| Crystal | System | Method | Remark | Result |
|---|---|---|---|---|
| the aqueous cleavage of the Si-H bond of SiH2(GeH3)-H (a cluster model of SiGe) by water (helped by NH3) | 3 further explicit waters, etchant at 1 mol/L, associative path | ωB97M-V/C-PCM//B3LYP-D4 | this method missed its lab check; the change with temperature is unreliable | log10 of the Eyring rate per bond in s⁻¹ (80 °C, 1 mol/L of etchant) -3.5 |
| the aqueous cleavage of the Al-N bond of AlF2(H2O)-NHAl(OH)2(H2O) (a cluster model of AlN) by HCl | 3 further explicit waters, etchant at 1 mol/L, its parts already together, a path on which the metal first binds the new group | LC-ωPBE-D3(BJ)/SMD//B3LYP-D4 | this method missed its lab check; the change with temperature is unreliable; the metal has fewer neighbors than in many solids, so may react far more easily than its film; the metal may hold too few waters; ωB97M-V's barriers on metals are below measured ones; forms with a further bridge, which can be much lower, were left out | log10 of the Eyring rate per bond in s⁻¹ (80 °C, 1 mol/L of preassociated etchant) 2.1 |
| aqueous-phase HCl attack that cleaves the Zr–O bond of the Zr-silicate model cluster Zr(OSiH3)2(OH)-OSiH3 | microsolvated by 3 additional H2O, c(preassociated etchant) = 1 mol/L, entering ligand first adds to the metal center | PBE0-D3(BJ)/SMD//B3LYP-D4 | this method missed its lab check; the change with temperature is unreliable; B3LYP-D4 and ωB97M-V disagree, so the saddle may be misplaced; the metal has fewer neighbors than in many solids, so may react far more easily than its film; the metal may hold too few waters; ωB97M-V's barriers on metals are below measured ones; forms with a further bridge, which can be much lower, were left out | log10 of the Eyring rate per bond in s⁻¹ (80 °C, 1 mol/L of preassociated etchant) 3.2 |
| Ge–O bond cleavage in Ge(OH)3-OGe(OH)3 (a cluster model of GeO2) by OH⁻ in aqueous solution | microsolvated with 1 extra H2O, 1 mol·L⁻¹ etchant, associative (via adduct) | r2SCAN-D4/SMD//B3LYP-D4 | this method missed its lab check; the change with temperature is unreliable; with so few waters the barrier may be far off | log10 of the Eyring rate per bond in s⁻¹ (80 °C, 1 mol/L of etchant) 7.8 |
| the aqueous cleavage of the Si-O bond of Si-OH at a corner of the cube Si8O12, whose other corners bear H (a cluster model of SiO2) by F⁻ | 3 further explicit waters, etchant at 1 mol/L, associative path | r2SCAN-D4/SMD//B3LYP-D4 | this method missed its lab check; the change with temperature is unreliable | log10 of the Eyring rate per bond in s⁻¹ (80 °C, 1 mol/L of etchant) -3.6 |
| aqueous-phase reaction of H3PO4 with the cyclic silicon nitride cluster SiF2NH(SiH2NH) that breaks the Si–N bond of SiF2-NH | associative pathway, 3 additional explicit waters, etchant concentration 1 mol/L | PBE0-D3(BJ)/SMD//B3LYP-D4 | this method missed its lab check; the change with temperature is unreliable; ωB97M-V's Si-N barriers are far below those from measured etch rates | log10 of the Eyring rate per bond in s⁻¹ (80 °C, 1 mol/L of etchant) 6.7; log10 of the Eyring rate per bond in s⁻¹ (160 °C, 1 mol/L of etchant) 6.4 |
| Si–Si bond cleavage by water in the Si cluster model SiH2(SiH3)-SiH3 in the aqueous phase | without additional explicit water molecules, etchant 1 mol L⁻¹, direct path (no adduct) | PBE0-D3(BJ)/SMD//B3LYP-D4 | this method missed its lab check; the change with temperature is unreliable | log10 of the Eyring rate per bond in s⁻¹ (80 °C, in pure water) -14.0; log10 of the Eyring rate per bond in s⁻¹ (160 °C, in pure water) -9.8 |
| the aqueous cleavage of the Si-N bond of SiF3-NHSiF3 (a cluster model of silicon nitride) by water | 3 further explicit waters, in pure water, associative path | PBE0-D3(BJ)/SMD//B3LYP-D4 | this method missed its lab check; the change with temperature is unreliable; ωB97M-V's Si-N barriers are far below those from measured etch rates | log10 of the Eyring rate per bond in s⁻¹ (80 °C, in pure water) 7.7; log10 of the Eyring rate per bond in s⁻¹ (160 °C, in pure water) 7.2 |
| reaction in water in which HF, acting with H3PO4, cleaves the Si–O bond of a Si(OH)F2-OSi(OH)3 cluster used to model SiO2 | explicit solvation by 3 extra waters, 1 molar etchant in preassociated form, associative channel | ωB97M-V/C-PCM//B3LYP-D4 | this method missed its lab check; the change with temperature is unreliable | log10 of the Eyring rate per bond in s⁻¹ (80 °C, 1 mol/L of preassociated etchant) 3.4; log10 of the Eyring rate per bond in s⁻¹ (160 °C, 1 mol/L of preassociated etchant) 2.9 |
| splitting of the silicon–chlorine bond of Si(SiH3)3–Cl (a cluster mimicking silicon etched with a halogen) by HF2⁻ in water | associative pathway, 2 additional explicit waters, etchant concentration 1 mol/L | PBE0-D3(BJ)/SMD//B3LYP-D4 | this method missed its lab check; the change with temperature is unreliable; rough, as its top isn't a saddle | log10 of the Eyring rate per bond in s⁻¹ (80 °C, 1 mol/L of etchant) 7.8 |
| the aqueous cleavage of the Ge-O bond of Ge(OH)3-OSiH3 (a cluster model of SiGe's oxide) by HF | no further explicit waters, etchant at 1 mol/L, associative path | ωB97M-V/C-PCM//B3LYP-D4 | this method missed its lab check; the change with temperature is unreliable | log10 of the Eyring rate per bond in s⁻¹ (80 °C, 1 mol/L of etchant) 1.0 |
| cleavage of the Ga–N bond by HF in water for the Ga(OH)F(H2O)-NHGa(OH)2(H2O) cluster model of GaN | extra explicit waters: 3, etchant: 1 M, path: new group binds to the metal first | LC-ωPBE-D3(BJ)/SMD//B3LYP-D4 | this method missed its lab check; the change with temperature is unreliable; the metal has fewer neighbors than in many solids, so may react far more easily than its film; the metal may hold too few waters; ωB97M-V's barriers on metals are below measured ones; forms with a further bridge, which can be much lower, were left out | log10 of the Eyring rate per bond in s⁻¹ (80 °C, 1 mol/L of etchant) 3.1 |
| reaction SiF3-OTi(OH)3 + HF2⁻ (aqueous Si–O cleavage, Ti silicate cluster model) | associative pathway, 3 additional explicit waters, etchant concentration 1 mol/L | LC-ωPBE-D3(BJ)/SMD//B3LYP-D4 | this method missed its lab check; the change with temperature is unreliable; the metal has fewer neighbors than in many solids, so may react far more easily than its film; the metal may hold too few waters; forms with a further bridge, which can be much lower, were left out | log10 of the Eyring rate per bond in s⁻¹ (80 °C, 1 mol/L of etchant) 4.2 |
| aqueous HF + H3O⁺ attack on the Ge-H bond of the SiGe model cluster GeH2(SiH3)-H | microsolvated by 3 additional H2O, c(preassociated etchant) = 1 mol/L, direct path without an adduct | DLPNO-CCSD(T)/CBS//B3LYP-D4 plus ωB97M-V/SMD solvation | this method missed its lab check; the change with temperature is unreliable; ωB97M-V's barriers for Ge and SiGe are far above those from measured etch rates | log10 of the Eyring rate per bond in s⁻¹ (80 °C, 1 mol/L of preassociated etchant) -10.5 |
| the aqueous cleavage of the Si-O bond of Si(OH)2F-OSi(OH)3 (a cluster model of SiO2) by HF2⁻ | 2 further explicit waters, etchant at 1 mol/L, associative path | PBE0-D3(BJ)/SMD//B3LYP-D4 | this method missed its lab check; the change with temperature is unreliable | log10 of the Eyring rate per bond in s⁻¹ (80 °C, 1 mol/L of etchant) 5.7 |
| acid hydrolysis of the Ge–N bond by aqueous H3O⁺ in the GeF3-NHGe(OH)3 cluster model of an oxidized germanium nitride surface | associative pathway, 3 additional explicit waters, etchant concentration 1 mol/L | ωB97M-V/C-PCM//B3LYP-D4 | this method missed its lab check; the change with temperature is unreliable; probably too high, as the hydronium must stay beside the bond | log10 of the Eyring rate per bond in s⁻¹ (80 °C, 1 mol/L of etchant) 2.8; log10 of the Eyring rate per bond in s⁻¹ (160 °C, 1 mol/L of etchant) 2.4 |